Computed values

## trigonal Ba3FeNb2O9 (P-3m1)
r2SCAN results
near-EF spin polarization: -97.97 %
highest spin moment of any atom: 3.706 μ_B